Calculated properties

According to SevenNet-0+D3(BJ) (machine-learned potential), SnGeO4 (space group I41/a) has a formation energy of -1.69 eV atom⁻¹.

At the WC level, Na3LiV4O12 (space group C2) (remark: doubtful: it includes the strain energy of another functional's geometry) shows a formation energy of -2.30 eV atom⁻¹.

According to PBE, FePCl (space group Pmn21) has a formation energy of -0.36 eV atom⁻¹.

According to PBE+D3(BJ), PbGeAs2 (space group Cm) has a formation energy of 0.12 eV atom⁻¹.

According to LDA, K2Pb2PSb (space group P3m1) (remark: doubtful: it includes the strain energy of another functional's geometry) has a formation energy of -0.28 eV atom⁻¹.

At the PET-OMAD-S (machine-learned potential) level, Ga4Al2As3NP2 (space group C2) shows a formation energy of -0.39 eV atom⁻¹.

According to PBE, In2GaAlSb4 (space group Pmm2) has a formation energy of -0.14 eV atom⁻¹.

According to PET-OMAD-S (machine-learned potential), PtAu (space group P4/mmm) has a formation energy of 0.07 eV atom⁻¹.

At the rev-vdW-DF2 level, Ni3Cl5Br (space group Cm) shows a formation energy of -0.73 eV atom⁻¹.

At the PBEsol level, Zn2SSe (space group P3m1) shows a formation energy of -0.73 eV atom⁻¹.

According to PBEsol, In2PSb (space group R-3m) has a formation energy of -0.01 eV atom⁻¹.

At the LDA level, a nanosheet of GeSb2S2Te2 (space group R3m) (1 layer) (remark: doubtful: it includes the strain energy of another functional's geometry) shows a formation energy of -0.11 eV atom⁻¹.